Computed values

| crystal | symmetry | case | theory | result |
|---|---|---|---|---|
| Co₄NiSi₁₀ (cobalt nickel silicide) | I4/mmm | - | SevenNet-l3i5 (machine-learned potential) | shear modulus (Hill average) 35.82 GPa; Young's modulus (Hill average) 100.7 GPa; elastic constant C11 237.2 GPa; elastic constant C12 130.0 GPa; elastic constant C13 164.4 GPa; elastic constant C33 201.7 GPa |
| ScHf3Al8 | P3m1 | Sn substituting for Al (site 3 of 4), 1 in 24 | MGGAC | density of states within about 0.4 eV of the Fermi level 0.337 states/eV per atom |